First-principles data

Within DFT-HSE06, Ta on Hf's site next to Y on Hf's site in monoclinic HfO2 (P21/c) (charge +1, spin 1/2, about C1 symmetry, nucleus: O with 1 Ta at 1.90 Å, 1 Hf at 2.18 Å and 1 Y at 2.21 Å, 2.88 Å from the atom with the most spin) is found to have an isotropic hyperfine parameter a for ¹⁷O of -3.52 MHz, an electron–nuclear dipolar coupling constant T for ¹⁷O (A∥ = A_iso + 2T) of -3.22 MHz, a ¹⁷O quadrupolar coupling constant C_Q of -0.90 MHz, an asymmetry of the EFG tensor of 0.89, a net spin within the atom's Voronoi cell of 0.017 electrons and a net s-electron spin within the atom's projector augmented-wave sphere of 0.001 electrons.
Within DD-PBE0 on HSE06 geometries, the (Mg_Al–Y_Al) defect complex in alpha-Al2O3 (charge +1, spin 1, about C1 symmetry, nucleus: O with 4 Al at 1.88 to 2.05 Å, 2.44 Å from the atom with the most spin) is found to have an isotropic hyperfine parameter a for ¹⁷O of -12.6 MHz, an electron–nuclear dipolar coupling constant T for ¹⁷O (A∥ = A_iso + 2T) of -12.9 MHz, a ¹⁷O quadrupolar coupling constant C_Q of -1.10 MHz and a net spin within the atom's Voronoi cell of 0.146 electrons.
Within DD-PBE0 on HSE06 geometries, the point defect Pd_Zr in m-ZrO2 (charge +2, spin 1, about C1 symmetry, nucleus: O with 3 Zr at 2.06 to 2.14 Å, 4.75 Å from the atom with the most spin) (remark: a lower, rearranged state exists) is found to have an isotropic hyperfine parameter a for ¹⁷O of -4.19 MHz, an electron–nuclear dipolar coupling constant T for ¹⁷O (A∥ = A_iso + 2T) of -5.97 MHz and a net spin within the atom's Voronoi cell of 0.070 electrons.